We ran DFT (r2SCAN) on CuGaTeS (Cc) and found that its shear modulus is 33 GPa and its Young's modulus is 85 GPa.

We ran r²SCAN+rVV10 on SnPd15La16Sb32 (No. 121) (element: Sn) and found that its range of the isomer shifts of ¹¹⁹Sn's sites is 0.00 mm/s and its quadrupole splitting of ¹¹⁹Sn is 0.31 mm/s.

When the dilute limit of Cu doping in Ti5Si4 (No. 62) is calculated with DFT (r2SCAN), the heat of solution of Cu is 0.72 eV, the heat of solution of Cu at saturation is 0.84 eV, the change of volume by one atom of Cu is -5.0 Å³ and the excess of the heat at saturation over that from the element is 0.12 eV.

We ran DFT (r2SCAN) on Ta2Sb4O11 (No. 2) and found that its shear modulus is 39 GPa and its Young's modulus is 95 GPa.